Simulation summary

According to r2SCAN, B<sub>Si</sub> in Cu<sub>2</sub>MgSiSe<sub>4</sub> (space group Pmn2<sub>1</sub>, orthorhombic) (1 in 4) has a substitution energy of 1.30 eV.